First-principles data

When Ti3VN4 (Cmmm, no. 65) is calculated with r2SCAN, the net spin moment is 0.00 μB per atom.
We ran r2SCAN on V6Mo3C8 (P63/mcm, no. 193) and found that its density ρ is 6.74 g/cm^3, its ΔE vs. competing phases is 130 meV/atom, its energy of cohesion is 6.58 eV per atom and its total DOS at the Fermi energy is 0.43 per eV per atom.